First-principles data

| Crystal | Symmetry | Case | Method | Remark | Result |
|---|---|---|---|---|---|
| gaseous ScCl3(CO) | - | name: carbonyltrichloroscandium | binary-encounter-Bethe (BEB) theory on G0W0 levels//ωB97X-D3(BJ) | not checked against measurements | rate coefficient for ionization by electron impact (Maxwell–Boltzmann distribution, k_BT_e = 2 eV) 2.9e-16 m³/s; rate coefficient for ionization by electron impact (Maxwell–Boltzmann distribution, k_BT_e = 3 eV) 2.9e-15 m³/s; rate coefficient for ionization by electron impact (Maxwell–Boltzmann distribution, k_BT_e = 5 eV) 2.1e-14 m³/s; rate coefficient for ionization by electron impact (Maxwell–Boltzmann distribution, k_BT_e = 10 eV) 1.1e-13 m³/s |
| gas-phase protolysis MoH2Cp2 + HBr → MoHCp2Br + H2 | - | - | ωB97X-D3(BJ) | - | length of the first reactant's molybdenum–hydrogen bond undergoing reaction 1.67 Å; Mayer bond order in reactant 1 of the Mo–H bond involved in the reaction 0.84; Hirshfeld charge q_Mo in reactant 1 0.35 e; bond distance d(H–Br) (reactant 2, reacting bond) 1.42 Å; Mayer bond order of the reacting H-Br bond in the second reactant 0.99 |
| the gas-phase ligand exchange Ta(CH3)3Cl2 + SiCl(CH3)3 → Ta(CH3)2Cl3 + Si(CH3)4 | - | - | transition-state theory with Eckart tunneling on r²SCAN-D4//ωB97X-D3(BJ) | not checked against measurements | log10 k at 100 °C (high-pressure limit, k in cm³ molecule⁻¹ s⁻¹) -40.4; log10 k at 200 °C (high-pressure limit, k in cm³ molecule⁻¹ s⁻¹) -35.2; log10 k at 300 °C (high-pressure limit, k in cm³ molecule⁻¹ s⁻¹) -31.8; log10 k at 400 °C (high-pressure limit, k in cm³ molecule⁻¹ s⁻¹) -29.4 |
| H-terminated diamond(001)-(2×1) | - | neutral Sn atom on C's site, periodic surface cell, 1.01 nm² | r²SCAN+rVV10 | includes a rearrangement of the surface | Bader atomic charge of Sn in layer 1 1.41 e; Bader partial charge on tin in the 2nd atomic layer 1.47 e; Bader charge of the Sn atom (in the third atomic layer (between the dimer rows)) 1.72 e; Bader charge of the Sn atom (in the third atomic layer (under a dimer row)) 1.83 e; Bader charge of the Sn atom (in the fourth atomic layer (between the dimer rows)) 1.77 e; Bader charge of the Sn atom (in the fourth atomic layer (under a dimer row)) 1.76 e |
| Zr | P63/mmc | Mo on Zr's site at the I2 stacking fault on (0001) | r²SCAN | not checked against measurements; a lower structure may be missing | segregation energy at the site closest to the fault plane (negative = bound) -0.117 eV; ΔE_seg (most favorable site near the fault, negative = segregation favored) -0.173 eV |
| conversion of one adsorbed N2H4 to 2 adsorbed NH2 species on the ruthenium (10-15) surface precovered by NH at an areal density of 8.9 per nm² | - | cell cross-section 1.35 nm^2 | harmonic transition-state theory on rev-vdW-DF2 | this method missed its lab check on clean surfaces' barriers; the layer rearranges into a higher form than its reference, and a lower one may exist; any barrier to entering the layer is left out | log10 γ (reaction probability per gas-phase collision with the surface, no blocking by the layer, 300 °C) -0.2 |
| reaction Al(N(CH3)2)3* → Al(N(CH3)2)2* + N(CH3)2* on Al/Ni-terminated NiAl(110) precovered with 3.0 (EtCp) per nm² | - | cell cross-section 1.64 nm^2 | rev-vdW-DF2 | this method missed its lab check on clean surfaces' barriers; it may split as it lands; the layer rearranges into a higher form than its reference, and a lower one may exist | ETS − EIS, with the adsorbed reactant as initial state 2.11 eV |
| (101)-oriented α-cristobalite SiO2 with surface fluorine at an areal density of 4.9 × 10¹⁴ cm⁻² | - | recoil ejection of F from the surface, 50° off-normal (outward) kick at a random open azimuth to the topmost F with 1 F-Si bond to the surface, 8.901 eV, one trajectory, 1.63 nm² cell, 0 K | r²SCAN molecular dynamics | - | E⊥(F) at t = 10.42 fs 1.66 eV; E⊥(F) at t = 26.93 fs 0.47 eV; E⊥(F) at t = 54.54 fs 0.31 eV; E⊥(F) at t = 78.94 fs 0.39 eV; E⊥(F) at t = 106.19 fs 0.37 eV |